Calculated properties

* triclinic Ag4Hg3Sn2Se9 (P1): r²SCAN+rVV10 shortest Hg–Se bond length 2.49 angstrom, shortest Sn–Se bond length 2.53 angstrom, shortest Ag–Se bond length 2.58 angstrom
* monoclinic Cs2Ag2CaCl6 (C2/m): r²SCAN+rVV10 shortest Ag–Cl bond length 2.44 angstrom, shortest Ca–Cl bond length 2.70 angstrom, shortest Cs–Cl bond length 3.46 angstrom
* Zr3RhPtAuZn3 (P-6): r²SCAN shortest Au–Zn bond length 2.62 angstrom, shortest Pt–Zn bond length 2.67 angstrom, shortest Rh–Zn bond length 2.67 angstrom, shortest Zr–Rh bond length 2.76 angstrom
* monoclinic Pb2TcBr8 (C2/m): r²SCAN+rVV10 shortest Tc–Br bond length 2.52 angstrom, shortest Pb–Br bond length 2.86 angstrom
* monoclinic Ti4Mo3 (C2/m): r²SCAN distance between nearest molybdenum atoms 2.64 angstrom, shortest Ti–Mo bond length 2.67 angstrom
* orthorhombic La3Te (Pnma): r²SCAN+rVV10 shortest La–Te bond length 3.27 angstrom
* monoclinic Sc2Mn4Ga3C3 (C2/c): r²SCAN shortest Mn–C bond length 1.97 angstrom, shortest Sc–C bond length 2.27 angstrom, distance between nearest gallium atoms 2.62 angstrom
* monoclinic LuSbI6 (C2): r²SCAN+rVV10 shortest Lu–I bond length 2.97 angstrom, shortest Sb–I bond length 3.02 angstrom
* hexagonal CaRh4Ga6 (P-6m2): r²SCAN shortest Rh–Ga bond length 2.53 angstrom, shortest Ca–Ga bond length 3.10 angstrom
* hexagonal LaAg5 (P6/mmm): r²SCAN distance between nearest silver atoms 2.72 angstrom, shortest La–Ag bond length 3.36 angstrom
* rhombohedral KOsBr6 (R-3m): r²SCAN+rVV10 shortest Os–Br bond length 2.46 angstrom, shortest K–Br bond length 3.51 angstrom
* tetragonal Sr2Pt3AgIn4 (P-4m2): r²SCAN shortest Pt–In bond length 2.64 angstrom, shortest Ag–In bond length 2.72 angstrom, shortest Sr–Pt bond length 3.52 angstrom
* tetragonal Ca2AlO4 (I4/mmm): r²SCAN shortest Al–O bond length 1.85 angstrom, shortest Ca–O bond length 2.28 angstrom
* triclinic In2CrCl2F2 (P-1): r²SCAN+U+rVV10 shortest Cr–F bond length 1.97 angstrom, shortest Cr–Cl bond length 2.45 angstrom, shortest In–F bond length 2.55 angstrom
* tetragonal AcMgHgH (P4/nmm): r²SCAN shortest Ac–H bond length 2.59 angstrom, shortest Mg–Hg bond length 2.91 angstrom
* monoclinic Sc2SnPo4 (C2/m): r²SCAN+rVV10 shortest Sc–Po bond length 2.97 angstrom, shortest Sn–Po bond length 3.22 angstrom
* FeCo14Ni (Amm2): r²SCAN distance between nearest cobalt atoms 2.43 angstrom, shortest Co–Ni bond length 2.44 angstrom, shortest Fe–Co bond length 2.48 angstrom
* monoclinic NiFeSe4 (P21/c): r²SCAN shortest Fe–Se bond length 2.40 angstrom, shortest Ni–Se bond length 2.49 angstrom
* monoclinic FeNi4Zn (C2/m): r²SCAN distance between nearest nickel atoms 2.44 angstrom, shortest Fe–Ni bond length 2.47 angstrom, shortest Ni–Zn bond length 2.51 angstrom
* tetragonal Cr2Fe5SiB2 (P4/mbm): r²SCAN shortest Fe–B bond length 2.02 angstrom, shortest Fe–Si bond length 2.33 angstrom, shortest Cr–B bond length 2.43 angstrom
* tetragonal FePd2Cu (I4/mmm): r²SCAN shortest Fe–Pd bond length 2.63 angstrom, shortest Pd–Cu bond length 2.63 angstrom
* rhombohedral Cs3Tl3PbCl8 (R-3m): r²SCAN+rVV10 shortest Pb–Cl bond length 2.91 angstrom, shortest Tl–Cl bond length 3.20 angstrom, shortest Cs–Cl bond length 3.41 angstrom
* trigonal KPbMnBr6 (P-31c): r²SCAN+U+rVV10 shortest Mn–Br bond length 2.69 angstrom, shortest Pb–Br bond length 2.87 angstrom, shortest K–Br bond length 3.22 angstrom
* monoclinic Cs2U2ZrSe6 (C2/m): r²SCAN+rVV10 shortest Zr–Se bond length 2.74 angstrom, shortest U–Se bond length 2.91 angstrom, shortest Cs–Se bond length 3.55 angstrom
* orthorhombic Ba2MgSb2 (Cmc21): r²SCAN+rVV10 shortest Mg–Sb bond length 2.89 angstrom, shortest Ba–Sb bond length 3.39 angstrom
* Fr2LiAlAs2 (Ibam): r²SCAN+rVV10 shortest Al–As bond length 2.52 angstrom, shortest Li–As bond length 2.75 angstrom, shortest Fr–As bond length 3.61 angstrom
* monoclinic C12H10Hg (P21/c): r²SCAN+rVV10 shortest C–H bond length 1.08 angstrom, distance between nearest carbon atoms 1.39 angstrom, shortest Hg–C bond length 2.09 angstrom
* orthorhombic MnCoB (Pnma): r²SCAN shortest Co–B bond length 2.05 angstrom, shortest Mn–B bond length 2.27 angstrom
* orthorhombic TaCoPd2 (Amm2): r²SCAN shortest Ta–Pd bond length 2.66 angstrom, distance between nearest palladium atoms 2.68 angstrom, shortest Co–Pd bond length 2.69 angstrom, shortest Ta–Co bond length 2.72 angstrom
* Rb2Ag2BaI6 (C2/m): r²SCAN+rVV10 shortest Ag–I bond length 2.72 angstrom, shortest Ba–I bond length 3.39 angstrom, shortest Rb–I bond length 3.61 angstrom
* tetragonal Hf2Ni9Cu (P4/mmm): r²SCAN shortest Ni–Cu bond length 2.47 angstrom, distance between nearest nickel atoms 2.47 angstrom, shortest Hf–Ni bond length 2.59 angstrom
* hexagonal Ca3ReH7 (P63/mmc): r²SCAN shortest Re–H bond length 1.78 angstrom, shortest Ca–H bond length 2.25 angstrom